Calculated properties

We ran PET-OMat-S (machine-learned potential) on PbSn$_3$Pd$_2$Ca$_2$ (Cm, No. 8) and found that its lowest optical phonon at the zone centre (negative if imaginary) is 47.01 cm⁻¹.